Calculated properties

compound  symmetry  system  theory  result
tin monoxide  -  sheet, under an in-plane biaxial strain of +2%  DFT (PBEsol)  strain-induced change in total energy 6.550 meV/atom; average in-plane stress σ$_{2D}$ (+ tensile, − compressive) 1.431 N/m
Ge3Si3N8  R3  +0.75% biaxial strain in the (0001) plane  PET-OMat-S (machine-learned potential)  strain-induced change in total energy 1.789 meV/atom; average in-plane stress (σ$_{xx}$ + σ$_{yy}$)/2 (tensile > 0) 3.589 GPa
MoSi$_6$W$_2$  #21  +1% uniaxial deformation along [001]  CHGNet 0.3.0 (machine-learned potential)  strain-induced change in total energy 0.384 meV/atom; longitudinal stress in uniaxial tension (+) or compression (−) 0.945 GPa
MoSSe  #187  shear strain of +4.5% between the [11$\bar{2}$0] and [1$\bar{1}$00] directions  SevenNet-0+D3(BJ) (machine-learned potential)  strain-induced change in total energy 4.576 meV/atom; σ$_{shear}$ 1.758 GPa
4H-silicon carbide  -  (0001) in-plane biaxial strain of +4.5%  Tersoff (force field)  strain-induced change in total energy 70.44 meV/atom; average in-plane stress (σ$_{xx}$ + σ$_{yy}$)/2 (tensile > 0) 22.22 GPa
HgB2TiO6  R-3  +1.5% biaxial strain in the (0001) plane, other dimensions held  MACE-MPA-0 (machine-learned potential)  strain-induced change in total energy 5.070 meV/atom; average in-plane stress (σ$_{xx}$ + σ$_{yy}$)/2 (tensile > 0) 4.819 GPa
copper gallium oxide  #160  (0001) in-plane biaxial strain of +3%  MACE-MPA-0 (machine-learned potential)  strain-induced change in total energy 17.46 meV/atom; average in-plane stress (σ$_{xx}$ + σ$_{yy}$)/2 (tensile > 0) 7.409 GPa
B$_4$LaRu$_6$Th  #191  (10$\bar{1}$0) in-plane biaxial strain of -3%  MACE-MPA-0 (machine-learned potential)  strain-induced change in total energy 27.13 meV/atom; average in-plane stress (σ$_{xx}$ + σ$_{yy}$)/2 (tensile > 0) -10.96 GPa